{"compound": "AlLa2MnO6", "space_group": "#148", "method": "r2SCAN+rVV10", "ΔE_f [eV atom⁻¹]": -3.34}
{"compound": "Be2Pb3S5", "space_group": "#139", "method": "PBEsol+SOC", "remark": "doubtful: it includes the strain energy of another functional's geometry", "ΔE_f [eV atom⁻¹]": -0.33}
{"compound": "Zr3Mn2Pd", "space_group": "P4/mmm", "method": "DFT-HSE06", "remark": "doubtful: it includes the strain energy of another functional's geometry", "ΔE_f [eV atom⁻¹]": 0.10}
{"compound": "AsB2In2P3", "space_group": "#156", "method": "DFT-HSE06", "ΔE_f [eV atom⁻¹]": 0.04}
{"compound": "NbPt6Sn", "space_group": "#123", "method": "DFT-PBEsol", "ΔE_f [eV atom⁻¹]": -0.52}
{"compound": "CuLaS3", "space_group": "#167", "method": "MACE-MPA-0 (machine-learned potential)", "ΔE_f [eV atom⁻¹]": -1.05}
{"compound": "MgO6SnZn4", "space_group": "#143", "method": "WC", "remark": "doubtful: it includes the strain energy of another functional's geometry", "ΔE_f [eV atom⁻¹]": -1.58}
{"compound": "Co4SnZn3", "space_group": "#139", "method": "r2SCAN+rVV10", "ΔE_f [eV atom⁻¹]": 0.10}
{"compound": "AgBrPbSe", "space_group": "#129", "method": "mBEEF", "remark": "doubtful: it includes the strain energy of another functional's geometry", "ΔE_f [eV atom⁻¹]": -0.21}
{"compound": "GdO4Sb", "space_group": "#13", "method": "DFT-HSE06", "remark": "doubtful: it includes the strain energy of another functional's geometry", "ΔE_f [eV atom⁻¹]": -2.42}
{"compound": "GaN3ScY", "space_group": "#44", "method": "LAK", "ΔE_f [eV atom⁻¹]": -1.26}
{"compound": "CuGa2NiPt4", "space_group": "#123", "method": "DFT-HSE06", "ΔE_f [eV atom⁻¹]": -0.55}
{"compound": "N8Ta5V3", "space_group": "#38", "method": "rVV10", "remark": "doubtful: it includes the strain energy of another functional's geometry", "ΔE_f [eV atom⁻¹]": -1.06}
{"compound": "C2InV5", "space_group": "#71", "method": "DFT-r2SCAN", "ΔE_f [eV atom⁻¹]": -0.36}
{"compound": "CoPd7Si2", "space_group": "I4/mmm", "method": "DFT-r2SCAN", "remark": "doubtful", "ΔE_f [eV atom⁻¹]": -0.42}
{"compound": "As3Ba2Cu3Sr", "space_group": "#155", "system": "R32-ordered, unlike-pair fraction 42%", "method": "PET-OMat-S (machine-learned potential)", "ΔE_f [eV atom⁻¹]": -0.74}